First-principles data

Crystal & Space group & System & Method & Remark & Result & experimental value \\
\hline
cubic GeTe & - & - & r2SCAN & - & computed E$_{gap}$ 0.18 eV & GeTe (amorphous): optical gap 0.5 eV (300 K, photon energy where absorption coefficient is 100 cm-1, optical absorption) \\
NbVO$_5$ & No. 62 & ε$_{biax}$ = +2.4% in the (001) plane & PBEsol & - & computed minimum direct band gap 1.913 eV & - \\
BaPbZrNbO$_6$ & No. 25 & - & SevenNet-l3i5 (machine-learned potential) & - & formation energy -2.56 eV/atom & - \\
Rb2BaZnF6 & P4/mmm & - & rSCAN & doubtful & hole eff. mass (directional harmonic avg.) 0.960 m_0 & - \\
BiSbSeTe2 & R3m & - & optB88-vdW & - & polycrystalline shear modulus in the Voigt-Reuss-Hill approximation 18.31 GPa; E$_{Hill}$ 45.71 GPa; elastic stiffness coefficient c$_{11}$ 71.40 GPa; elastic stiffness coefficient c$_{12}$ 18.29 GPa; elastic stiffness coefficient c$_{13}$ 19.33 GPa & - \\
Mg$_2$CdO$_3$ & No. 12 & ε$_{biax}$ = -1.5% in the (100) plane & LDA & - & electron effective mass m* 0.28 m_0 & - \\
HfTe$_2$ & No. 227 & - & PBEsol & - & computed E$_{gap}$ 0.00 eV & - \\
GeSiC$_2$ & No. 156 & - & r2SCAN & - & density of states N(E) averaged over approximately E$_F$ ± 0.4 eV 0.162 states/eV per atom & - \\
Li$_2$TaNbSe$_6$ & No. 146 & - & HSE06@PBE & - & computed minimum direct band gap 1.723 eV & - \\
LaAlO$_3$ & No. 74 & ε$_{biax}$ = +3.6% in the (001) plane & HSE06@PBE & - & computed E$_{gap}$ 5.43 eV & unstrained LaAlO3 (amorphous): band gap 5.6 eV \\
ThB6 & Pm-3m & +1.6% biaxial strain in the (001) plane, other dimensions held & optB86b-vdW & - & computed E$_{gap}$ 0.00 eV & unstrained ThB6 (CaB6 type, Pm-3m): band gap 0 eV (a metal, no gap) \\
TaReSe$_4$ & No. 10 & - & LDA & - & formation energy -0.43 eV/atom & - \\